Simulation summary

Crystal  Case  Functional  Remark  Initial-state O 1s binding-energy shift (relative to its element's mean in the defect-free film) [eV]  Initial-state O 1s binding-energy shift (relative to the same atom without the defect) [eV]
amorphous InGaZnO4  O atom (bonded to 3 In and 1 Zn; 2.86 Å from the defect) at interstitial H (charge -1; as a hydroxyl; nearest metals Zn at 2.4 Å, Ga at 2.4 Å, Zn at 2.7 Å, In at 3.1 Å and In at 3.3 Å)  r2SCAN  not checked against measurements; a learned potential made the glass; metals trap two of the electrons, and in HSE06 such forms are almost never as stable as charge +1; includes a lasting rearrangement of the glass; without the cell's charged background, about 0.2 eV higher per unit of positive charge; with the core hole its sign may differ  0.25  -0.02